Simulation summary

1. S vacancy near the interface of amorphous HfO₂ on one-layer WS₂, 1.5 Å into the monolayer WS2 from interface 1: HISS (remark: one site in one model; one charge is only metastable; the same calculation in HSE06 missed its lab check) -1/-2 transition energy above the valence-band top of single-layer WS₂ 2.26 eV